Simulation summary

| Compound | Space group | System | Method | Result |
|---|---|---|---|---|
| MnNbPt2 | P4/mmm | - | PBEsol | cell volume per atom 14.6 Å³/atom |
| Heusler TiCo2Al | - | +2.4% biaxial strain in the (001) plane | PBEsol+DMFT | maximum dynamically screened moment of a d shell in the paramagnetic state 0.365 μB; largest instantaneous d-electron local moment 1.583 μB; quasi-particle mass in units of the bare band mass 1.724 |
| orthorhombic RbNaAu2SeS | #38 | - | HSE06 | highest Gamma-point phonon wavenumber of the calculated cell 337.2 cm-1 |
| RhCu2Ga | P4/mmm | - | r2SCAN-L | density of states within about 0.2 eV of the Fermi energy 0.221 states/eV per atom; ⟨v_F⟩ 6.723 10⁵ m/s |